Compound  Symmetry  Method  Calculated minimum direct band gap [eV]  Calculated band gap with SOC [eV]  Calculated E_g^dir (with SOC) [eV]
HgZrI2  R3m  HSE06  1.65  0.70  1.58